- amorphous Ga-Zn oxide (Ga:Zn = 5:1), Zn atom (bonded to 4 O; to 5 O without the defect; 3.46 Å from the defect) at an O vacancy (charge 0; the missing O was bonded to 3 Ga; nearest metals Ga at 1.5 Å, Ga at 1.7 Å, Ga at 2.9 Å, Ga at 3.0 Å and Zn at 3.5 Å): r²SCAN (remark: not checked against measurements; a learned potential made the glass; with the core hole its sign may differ) initial-state zinc 1s core-electron binding energy minus its mean value in the film without defects 0.46 eV, Zn 1s binding energy shift in the initial-state approximation, relative to the same atom without the defect 0.49 eV
- F at the coincidence interface of Ru(0001) with N-terminated TiN(111), one solute atom per 1.01 nm², matched at 16:13 surface cells, rotated by 13.9°, TiN strained by 0.3% and 0.3%: GGA-PBEsol (remark: the same calculation in r2SCAN missed its lab check; an idealized interface, with no sites tried inside the TiN) Rice-Wang ΔW_sep per solute, solute retained on the cleaved Ru surface (< 0 embrittling) -2.95 eV
- polar Pca2₁ Hf0.5Zr0.5O2 containing Sr on 6.25% of cation sites together with compensating O-site vacancies on 3.12% of O sites, (001) thin film, in-plane biaxial strain +2%, one Hf15Zr15Sr2O62 quasirandom supercell, homogeneous ferroelectric switching along the Pbcm path in which O²⁻ penetrates the cation planes: r²SCAN+rVV10 (remark: this method missed its lab check; real films switch at far lower fields) E_c (intrinsic, max. path slope, forward) 16.6 MV/cm, intrinsic coercive field for backward switching, from the steepest slope of the energy path 16.8 MV/cm
- zinc-blende GaP in F-43m, Ta on Ga's site, charge 0, spin 1, about Td symmetry, nucleus: Ga with 4 P at 2.36 Å, 7.72 Å from the atom with the most spin, mean of 12 alike: HSE (remark: the isotropic part lacks core polarization) gallium-69 contact hyperfine constant 3.06 MHz, ⁶⁹Ga anisotropic hyperfine parameter b (A∥ = a + 2b) 0.16 MHz
- SiH3CH3(ads) → CH3(ads) + SiH3(ads) on Si-terminated WSi2(112) (tetragonal phase) precovered with 8.0×10¹⁴ Cl atoms/cm², cell cross-section 1.24 nm^2: r²SCAN+rVV10//rev-vdW-DF2 (remark: the same calculation in rev-vdW-DF2 missed its lab check on clean surfaces' barriers; the layer has a lower arrangement that the search missed; the surface itself rearranges; counts from the reactant's rearranged layer; the top may be too high, as its layer is in a higher form than the reactant's; may include a further rebuilding of the surface; only an estimate, as no saddle converged) apparent activation energy relative to the gas-phase reactant 2.87 eV, coverage-induced shift of the transition-state energy from its clean-surface value, both relative to the gas phase 2.00 eV
- interface-adjacent H interstitial in the HfO2/GaN(0001) heterostructure, 1.2 Å into the GaN from interface 1, the Ga face, (0001), of GaN against HfO2, bonded to 1 N at charge +1, bonded to 1 Ga + 1 Hf at charge -1: HSE (remark: one site in one model; its depth differs with its charge; this method missed its lab check) defect transition level (+1/-1) above E_V of GaN 2.01 eV, (+1/-1) charge transition level below the CBM of GaN 1.20 eV, (+1/-1) charge transition level above the VBM of amorphous HfO2 3.07 eV, trap depth below the conduction band of amorphous HfO2, +1/-1 transition 2.48 eV
- beta-Ga2O3 in #12, nearest-neighbor Fe_{Ga}–In_{Ga} pair, charge 0, spin 5/2, on the Ga site with 6 O at a mean 2.00 Å and the Ga site with 6 O at a mean 2.00 Å, about C1 symmetry, nucleus: O with 1 Ga at 1.82 Å, 1 Fe at 1.94 Å and 1 In at 2.10 Å, 1.94 Å from the atom with the most spin: r²SCAN on HSE06 geometries (remark: in a test radical the isotropic part was over 25% off the all-electron value) ¹⁷O isotropic hyperfine coupling constant -16.5 MHz, ¹⁷O anisotropic hfi parameter (A∥ − a)/2 -2.29 MHz
- amorphous In-Ga-Zn oxide (In:Ga:Zn = 10:1:1), In atom (neighbours O at 2.09, 2.10, 2.16, 2.16 and 2.30 Å; nearest metal Ga at 3.01 Å), defect-free, quenched sample 6: r²SCAN (remark: not checked against measurements; a learned potential made the glass) initial-state indium 1s core-electron binding energy minus its mean value in the film without defects 0.17 eV
- bare Ni(111), ordered monolayer of the thiol C12H23F3S (R-SH → RS* + ½ H2, R = 12,12,12-trifluorododecyl), 3.85 molecules per nm², 1 per cell: rev-vdW-DF2 number of gauche dihedrals in the tail chains 0 per cell, average number of bonds to the surface 2 per molecule, average adsorbate–substrate bond length d(S–Ni) 2.17 Å
- Q³ α-cristobalite SiO2(101) surface (4.9 SiOH nm⁻²), band of the umbrella of CH3 bonded to O (2 modes per cell) at the reacting site after the step O-Hf(OMe)3* → O-HfH(OMe)2* + H2C=O (earlier: Hf(OMe)4 monomer binds at O-H and loses OMe as MeOH), supercell cross-section 1.6 nm²: rev-vdW-DF2 (remark: not checked against measurements; the product may have lower forms) integrated IR absorption intensity per cell, polarised along the surface normal 0.5 km/mol
- rutile SnO2 in P42/mnm, Mo on Sn's site, charge 0, spin 1, about C2h symmetry, nucleus: Mo with 6 O at 2.01 to 2.06 Å, part of the defect and with the most spin: PBEsol on HSE06 geometries (remark: not checked against measurements; not a gapped ground state in this method) eQV_zz/h for ⁹⁵Mo 6.97 MHz
- monoclinic HfO2, space group P21/c, anion-doped with nitrogen (3.12% of anion sites) and containing 1.56% compensating oxygen vacancies, Hf32O61N2 supercell in its lowest-energy orientation, clamped to the 0% biaxially strained (111) plane of the polar phase: r²SCAN (remark: not checked against measurements; the monoclinic phase is strongly distorted) total energy relative to the ferroelectric orthorhombic (Pca2_1) film 20.9 meV per formula unit
- adsorbed SiH2Cl on iPr-dad-precovered (0.6 nm⁻²) Co/Si-terminated CoSi(100), 1.56 nm² cell, iPr-dad: 1,4-diisopropyl-1,4-diazabutadiene: RPBE//rev-vdW-DF2 (remark: the same calculation in rev-vdW-DF2 missed its lab check on clean surfaces) E_form (ref. SiH4(g), HCl(g), H2(g)) -1.37 eV
- amorphous indium gallium zinc oxide with an atomic ratio of In:Ga:Zn = 3:1:2, O atom (bonded to 3 In and 1 Ga; 3.76 Å from the defect) at interstitial H (charge -1; as a hydroxyl; nearest metals Zn at 2.6 Å, In at 2.8 Å, Ga at 2.8 Å, In at 2.8 Å and Zn at 2.9 Å): r²SCAN (remark: not checked against measurements; a learned potential made the glass; it may ionize in a larger cell; metals trap two of the electrons, and in HSE06 such forms are almost never as stable as charge +1; without the cell's charged background, about 0.2 eV higher per unit of positive charge; with the core hole its sign may differ) initial-state oxygen 1s core-electron binding energy minus its mean value in the film without defects 0.70 eV, O 1s binding energy shift in the initial-state approximation, relative to the same atom without the defect -0.10 eV
- clean Si(001)-2×1, band of the antisymmetric Ge-H stretch of GeH2 bonded to two Ge (mixed with the antisymmetric Ge-H stretch of GeH2 bonded to Ge; one mode per cell) at the reacting site after the step Ge2H6(g) → Ge2H5* + H* (at the two atoms of one dimer (bare Si and bare Ge)), 2.4 nm² cell: GGA-PBEsol (remark: not checked against measurements; the product may have lower forms; rough, from few k-points) IR band intensity per simulation cell (sum over both field directions parallel to the surface) 40 km/mol
- amorphous indium gallium zinc oxide (In:Ga:Zn = 3:1:1 in atomic ratio) with interstitial oxygen, site-averaged: HISS + transition-state theory with r²SCAN prefactors (remark: a learned potential made the glass; not checked against measurements; it may sooner change its charge at most sites; a lower hop is often missed) log10(rate/s⁻¹) of the lowest-barrier onward hop of the spare oxide ion, q = -2, T = 100 °C 0.1, log10(rate/s⁻¹) of the lowest-barrier onward hop of the spare oxide ion, q = -2, T = 250 °C 3.8, log10(rate/s⁻¹) of the lowest-barrier onward hop of the spare oxide ion, q = -2, T = 400 °C 5.8
- diamond(100)-2×1 with two H per surface dimer, one on each atom, etch step H2O2(g) → H2O (near the surface, with no covalent bond to it) + O (on a further C and a further H), with the surface's C-H parted (the first reaction of H2O2 near the C-C dimer bond of (*C)2(*CH)CH), 1.01 nm^2 surface supercell: RPBE//r²SCAN+rVV10 (remark: not checked against measurements) pre-reaction adsorption energy, negative for a bound state 0.10 eV, reaction energy ΔE_r from the isolated reactants to the product -2.48 eV
- amorphous HfO2 with 6.7 OH per nm², then modified (added HCl: 0.8 per nm²), recoil ejection of Cl from the surface, Cl knocked outward at 0° to the surface normal, starting 1.27 Å below the highest atom, 1 Cl-Hf bond to the substrate, 1.19 nm² supercell at 0 K: r²SCAN+rVV10 on r²SCAN geometries (remark: not checked against measurements; a learned potential made the glass) rigid dissociation energy for loss of neutral Cl (no atoms relaxed) 5.85 eV
- reaction Ru(C6H6)(chd)* → Ru(cyclo[CCHCHCHCHCH])(chd)* + H* on Al-terminated RuAl(100) precovered with 14.9 Al per nm², 1.61 nm² cell, chd: 1,3-cyclohexadiene: harmonic transition-state theory on rev-vdW-DF2 (remark: this method missed its lab check on clean surfaces' barriers; the layer is metastable; may be too fast, as any rise to the separated fragments isn't counted) 200 °C forward rate constant, log10(k/s⁻¹) 2.4, 300 °C forward rate constant, log10(k/s⁻¹) 4.1, 400 °C forward rate constant, log10(k/s⁻¹) 5.3, log10 γ at 300 °C, γ = reaction probability per gas-surface collision -6.2
- Sc on Hf's site near the interface of amorphous HfO2 on amorphous SiO2, 0.0 Å into the amorphous HfO2 from interface 2, at a site bonded to 7 O: HSE (remark: one site in one model) spin-only total magnetic moment of the supercell, charge state 0 1 Bohr magnetons, d_min of the Sc atom (bond to O, q = 0) 2.019 Å, IAO charge of the Sc atom, charge state 0 1.47 e, max. Hirshfeld spin per atom (O, q = 0) 0.46 Bohr magnetons
- EtSH adsorbed on AlN(10-10), with one OH on each top Al and one H on each top N, non-dissociative adsorption, θ = 1.08 nm⁻²: r²SCAN+rVV10 (remark: the surface is metastable, as it has a lower form) shortest S-H···O hydrogen bond length, from adsorbate H to acceptor O 2.02 Å, largest Δr(S–H) upon adsorption 0.011 Å
- BP (F-43m) at 3.12% S occupancy of the P site (1.3×10²¹ S atoms per cm³), periodic charge-neutral doping, pristine r2SCAN lattice constants, SOC not included: HSE06 on r²SCAN geometries (remark: not checked against measurements) ΔE_V on doping (host-core aligned) -0.077 eV, unfolded spectral weight of the valence band maximum 99 %, S-projected weight of the valence-band edge 1.1 %, doping-induced conduction band edge shift (aligned at the host cores) -0.103 eV, band-unfolding weight of the CBM state 98 %, atom-projected weight of S at the conduction band edge E_C 3.9 %
- h-BN in #194, nearest-neighbor N_{B}–V_{B} pair, at the measured lattice, charge 0, spin 1/2, about Cs symmetry, nucleus: N with 2 B at 1.38 to 1.40 Å, 2.47 Å from the atom with the most spin: DD-PBE0 on HSE06 geometries isotropic hyperfine parameter A_iso of ¹⁴N 102 MHz, nitrogen-14 anisotropic hyperfine parameter (A∥ − a)/2 18.9 MHz, ¹⁴N nuclear quadrupole coupling constant 0.76 MHz, Voronoi atomic spin population ρ 0.386 electrons
- [Zr(OH)2(H2O)6]²⁺ + C10H16N2O8 = [Zr(C10H14N2O8)(H2O)2]²⁺ + 6 H2O (aqueous), ligand, in any protonation state: ethylenediaminetetraacetate: r²SCAN-D4/SMD//B3LYP-D4 with 12 explicit outer waters (remark: not checked against measurements, and ωB97M-V/SMD's mean absolute error on binding constants is 2.5 log units; a species often fell apart among outer waters) common logarithm of the reaction equilibrium constant at 25 °C 14.4